First-principles data

## CaCu₂O₂ (P4₁2₁2), temperature: 300, mass of: Ca, mass: 137.3
Boltzmann equation in the hybrid HSE06, with Ca's mass set to 137.3 results
HSE06 Boltzmann-transport mean phonon thermal conductivity at 300 K with mass substitution on one element: 3.48 W/m·K
largest principal value of the HSE06 BTE lattice thermal conductivity tensor at 300 K after mass substitution on one element: 3.88 W/m·K
lowest directional κ_L at 300 K from the HSE06 phonon Boltzmann transport equation with one element's mass modified: 3.29 W/m·K
HSE06 BTE anisotropy factor of κ_lat (max/min over directions) at T = 300 K with the mass of one atomic species changed: 1.18
average κ_L without isotope scattering at 300 K (HSE06 BTE, one element's mass modified): 3.53 W/m·K
average phonon linewidth-to-frequency ratio at 300 K from the HSE06 Boltzmann transport equation with the mass of one element altered: 1.56 %

## ZnAlSbTe (Pmn2₁), temperature: 300, mass of: Zn, mass: 27.0
Boltzmann equation in the hybrid HSE06, with Zn's mass set to 27 results
HSE06 Boltzmann-transport mean phonon thermal conductivity at 300 K with mass substitution on one element: 22.10 W/m·K
largest principal value of the HSE06 BTE lattice thermal conductivity tensor at 300 K after mass substitution on one element: 23.22 W/m·K
lowest directional κ_L at 300 K from the HSE06 phonon Boltzmann transport equation with one element's mass modified: 21.28 W/m·K
HSE06 BTE anisotropy factor of κ_lat (max/min over directions) at T = 300 K with the mass of one atomic species changed: 1.09
average κ_L without isotope scattering at 300 K (HSE06 BTE, one element's mass modified): 23.09 W/m·K
average phonon linewidth-to-frequency ratio at 300 K from the HSE06 Boltzmann transport equation with the mass of one element altered: 0.65 %

## MgVO₃ (Cmcm), temperature: 300, grain: 50, mass of: Mg, mass: 114.8
Boltzmann equation in the hybrid HSE06, with Mg's mass set to 114.8 results
remark: without scattering by spins
HSE06 Boltzmann-transport mean phonon thermal conductivity at 300 K with mass substitution on one element: 11.96 W/m·K
largest principal value of the HSE06 BTE lattice thermal conductivity tensor at 300 K after mass substitution on one element: 14.13 W/m·K
lowest directional κ_L at 300 K from the HSE06 phonon Boltzmann transport equation with one element's mass modified: 9.31 W/m·K
HSE06 BTE anisotropy factor of κ_lat (max/min over directions) at T = 300 K with the mass of one atomic species changed: 1.52
average κ_L without isotope scattering at 300 K (HSE06 BTE, one element's mass modified): 12.19 W/m·K
a-axis lattice thermal conductivity at 300 K (BTE, HSE06, atomic mass of one element modified): 12.45 W/m·K

## CdTa2O6 (Pbcn), temperature: 300, mass of: Cd, mass: 65.4
Boltzmann equation in the hybrid HSE06, with Cd's mass set to 65.4 results
HSE06 Boltzmann-transport mean phonon thermal conductivity at 300 K with mass substitution on one element: 3.85 W/m·K
largest principal value of the HSE06 BTE lattice thermal conductivity tensor at 300 K after mass substitution on one element: 4.72 W/m·K
lowest directional κ_L at 300 K from the HSE06 phonon Boltzmann transport equation with one element's mass modified: 3.19 W/m·K
HSE06 BTE anisotropy factor of κ_lat (max/min over directions) at T = 300 K with the mass of one atomic species changed: 1.48
average κ_L without isotope scattering at 300 K (HSE06 BTE, one element's mass modified): 3.88 W/m·K
average phonon linewidth-to-frequency ratio at 300 K from the HSE06 Boltzmann transport equation with the mass of one element altered: 2.67 %